r2SCAN+rVV10 gives a wurtzite-phase AlN(0001) film with top and bottom MoSi2(110) electrodes shorted together (8 cation planes thick, tetragonal MoSi2 strained to fit the film, abrupt single-domain model, polarized from bottom to top, with one N moved from the film's outermost layer into the electrode at the top interface, one per 75 Å², neutral cell, planes counted from the interface that the polarization points away from) (remark: not checked against measurements; an electrode reconstructed) a defect-induced band shift relative to the Fermi level in cation plane 7 of -0.37 eV and a defect-induced band shift relative to the Fermi level in cation plane 8 of -0.17 eV.
r2SCAN+rVV10 gives ferroelectric orthorhombic (Pca2_1) Hf0.5Zr0.5O2(001) sandwiched between RuAl(110) electrodes under short-circuit conditions (8 cation planes thick, ordered alloy, CsCl-type RuAl strained to fit the film, abrupt single-domain model, polarization counted from cubic fluorite, polarized from bottom to top, with one O moved from the film's outermost layer into the electrode at the bottom interface, one per 79 Å², neutral cell, planes counted from the interface that the polarization points away from) (remark: not checked against measurements) a defect-induced band shift relative to the Fermi level in cation plane 7 of -0.02 eV and a defect-induced band shift relative to the Fermi level in cation plane 8 of 0.01 eV.
r2SCAN+rVV10 gives a shorted capacitor of polar (Pca21) Hf0.5Zr0.5O2 (001) between Co-ended CoSi2(001) electrodes (8 cation planes thick, ordered alloy, fluorite-type CoSi2 strained to fit the film, abrupt single-domain model, polarization counted from cubic fluorite, polarized from bottom to top, with one O vacancy in the outermost layer at the top interface, one per 53 Å², neutral cell, planes counted from the interface that the polarization points away from) (remark: not checked against measurements; the electrode is strained by up to 5.1%) a defect-induced band shift relative to the Fermi level in cation plane 7 of -0.10 eV and a defect-induced band shift relative to the Fermi level in cation plane 8 of 0.03 eV.
r2SCAN+rVV10 gives a ferroelectric o-phase (Pca21) Hf0.5Zr0.5O2 (001) layer between two grounded Mo (110) contacts (8 cation planes thick, ordered alloy, bcc Mo strained to fit the film, abrupt single-domain model, polarization counted from cubic fluorite, polarized from bottom to top, with one O vacancy between cation planes 3 and 4 from the bottom, on a site that is threefold in the bulk, one per 79 Å², neutral cell, planes counted from the interface that the polarization points away from) (remark: not checked against measurements; the defect is spread over several sites) a defect-induced band shift relative to the Fermi level in cation plane 7 of -0.03 eV and a defect-induced band shift relative to the Fermi level in cation plane 8 of 0.02 eV.